{"formula": "ordered In₀.₂Ga₀.₈P₀.₂As₀.₈", "sg": "R3m, #160", "xc": "GGA-PBEsol", "formation energy [eV/atom]": -0.3}